Computed values

Sn solute in Cu under +0.6 GPa at T = 350 °C; LDA (remark: positive pressure is hydrostatic tension); solute–vacancy pair binding energy (E_bind): 0.452 eV; relaxation volume of the solute: 10.2 Å³; attempt frequency: 3.41 THz; log10 of the solute diffusion coefficient in cm²/s: -16.27
Sb solute in Rh under −1.5 GPa at T = 150 °C; GGA-PBEsol (remark: positive pressure is hydrostatic tension); solute–vacancy pair binding energy (E_bind): 0.428 eV; energy barrier for exchange: 0.887 eV; relaxation volume of the solute: 5.52 Å³